Calculations on a diamond (C) crystal grown at a temperature of 1300 °C with 10^19 boron atoms per cubic centimeter with VASP (PBEsol) yield a log10 p (cm^-3) of 17.73, an acceptor binding energy of 0.253 eV, a log₁₀ solid solubility (cm⁻³) of 19.83 and a supersaturation Δμ of -0.492 eV.

With HSE (25% exact exchange in Si, 33% in Ge) defect energies with mass action, we obtain for Ge, doped with 10^20.22 cm⁻³ Ga, grown at 600 °C a log10 p (cm^-3) of 20.22.